Calculated properties

When the reaction Y-O + NH3 → Y-NH2 + H-O of one molecule with one Y-O bond in a-Y₂Si₂O₇ (transition state at a representative Y–O bond (2.3 Å), attacked Y environment 7 O, leaving O environment 4 Y at 98°, 105° and 125° to the bond) is calculated with r2SCAN+rVV10 (remark: a learned potential made the glass; other bonds change too; the attacked bond doesn't fully break), the Bader charge of the attacked Y is 2.17 e, the Bader charge of the leaving O is -1.37 e, the Bader charge of the molecule's N is -1.42 e and the Bader charge of the transferred H is 0.51 e. When the reaction Y-O + H2 → Y-H + H-O of one molecule with one Y-O bond in a-Y₂O₃ (at a typical 2.29 Å Y–O bond (attacked Y with CN = 6 to O, leaving O bound to 4 Y, angles 99°, 114° and 120° to the bond), final state) is calculated with r2SCAN+rVV10 (remark: a learned potential made the glass; other bonds change too; the molecule splits at another bond first; the attacked bond doesn't fully break), the Bader charge of the attacked Y is 2.24 e, the Bader charge of the leaving O is -1.43 e, the Bader charge of the molecule's attacking H is -0.67 e and the Bader charge of the transferred H is 0.60 e.